First-principles data

KMgHBr2 [P4/mmm] was studied in DFT (r2SCAN), where its density of states effective mass for electrons equals 0.33 m0, its CB effective density of states at 300 K equals 4.8e+18 cm⁻³, its energy offset of the second conduction band from the first equals 2.79 eV, its hole mass equals 0.97 m0, its hole DOS effective mass equals 0.91 m0 and its valence-band effective DOS at 300 K equals 2.2e+19 cm⁻³. K2Ac2Zr3O10 [I4/mmm] was studied in DFT (r2SCAN), where its density of states effective mass for electrons equals 1.0 m0, its CB effective density of states at 300 K equals 2.6e+19 cm⁻³, its energy offset of the second conduction band from the first equals 0.25 eV, its hole mass equals 5.7 m0, its hole DOS effective mass equals 9.7 m0 and its valence-band effective DOS at 300 K equals 7.5e+20 cm⁻³. Rb2VF6 [Immm] was studied in r²SCAN+U, where its density of states effective mass for electrons equals 12 m0, its CB effective density of states at 300 K equals 1.1e+21 cm⁻³, its gap to the next-higher conduction band in the same spin channel equals 0.00 eV, its energy offset to the CBM of the other spin channel equals 0.72 eV, its hole mass equals 45 m0 and its hole DOS effective mass equals 12 m0. RbIn5S8 [C2/m] was studied in DFT (r2SCAN), where its density of states effective mass for electrons equals 0.20 m0, its CB effective density of states at 300 K equals 2.3e+18 cm⁻³, its energy offset of the second conduction band from the first equals 0.70 eV, its hole mass equals 1.2 m0, its hole DOS effective mass equals 3.3 m0 and its valence-band effective DOS at 300 K equals 1.5e+20 cm⁻³. Within DFT (r2SCAN), Ca2CuF6 [P42/mnm] is found to have a density of states effective mass for electrons of 9.5 m0, a CB effective density of states at 300 K of 7.4e+20 cm⁻³, a gap to the next-higher conduction band in the same spin channel of 0.00 eV, an energy offset to the CBM of the other spin channel of 3.46 eV, a hole mass of 39 m0 and a hole DOS effective mass of 26 m0. NaBi2RhO6 [R3] was studied in DFT (r2SCAN), where its density of states effective mass for electrons equals 3.8 m0, its CB effective density of states at 300 K equals 1.9e+20 cm⁻³, its energy offset of the second conduction band from the first equals 1.85 eV, its hole mass equals 1.6 m0, its hole DOS effective mass equals 7.9 m0 and its valence-band effective DOS at 300 K equals 5.5e+20 cm⁻³. C10H14Cl2N8O3 [P-1] was studied in r²SCAN+rVV10, where its density of states effective mass for electrons equals 6.1 m0, its CB effective density of states at 300 K equals 3.8e+20 cm⁻³, its energy offset of the second conduction band from the first equals 0.22 eV, its hole mass equals 8.7 m0, its hole DOS effective mass equals 9.0 m0 and its valence-band effective DOS at 300 K equals 6.8e+20 cm⁻³. Cs3Er(AsO4)2 [P-3m1] was studied in DFT (r2SCAN), where its density of states effective mass for electrons equals 0.43 m0, its CB effective density of states at 300 K equals 7.1e+18 cm⁻³, its energy offset of the second conduction band from the first equals 1.36 eV, its hole mass equals 6.0 m0, its hole DOS effective mass equals 12 m0 and its valence-band effective DOS at 300 K equals 1e+21 cm⁻³. Ag2Cr2TiSe6 [P-31m] was studied in DFT (r2SCAN), where its density of states effective mass for electrons equals 5.4 m0, its CB effective density of states at 300 K equals 3.1e+20 cm⁻³, its gap to the next-higher conduction band in the same spin channel equals 0.02 eV, its hole mass equals 0.42 m0, its hole DOS effective mass equals 0.77 m0 and its valence-band effective DOS at 300 K equals 1.7e+19 cm⁻³. Within DFT (r2SCAN), SrBiO3 [R3] is found to have a density of states effective mass for electrons of 6.3 m0, a CB effective density of states at 300 K of 3.9e+20 cm⁻³, an energy offset of the second conduction band from the first of 1.70 eV, a hole mass of 14 m0, a hole DOS effective mass of 27 m0 and a valence-band effective DOS at 300 K of 3.5e+21 cm⁻³. TlScP2Se7 [C2] was studied in r²SCAN+rVV10, where its density of states effective mass for electrons equals 1.1 m0, its CB effective density of states at 300 K equals 3e+19 cm⁻³, its energy offset of the second conduction band from the first equals 0.40 eV, its hole mass equals 1.3 m0, its hole DOS effective mass equals 2.9 m0 and its valence-band effective DOS at 300 K equals 1.2e+20 cm⁻³. KBrF6 [R-3m] was studied in DFT (r2SCAN), where its density of states effective mass for electrons equals 20 m0, its CB effective density of states at 300 K equals 2.2e+21 cm⁻³, its energy offset of the second conduction band from the first equals 0.00 eV, its hole mass equals 3.6 m0, its hole DOS effective mass equals 5.6 m0 and its valence-band effective DOS at 300 K equals 3.3e+20 cm⁻³.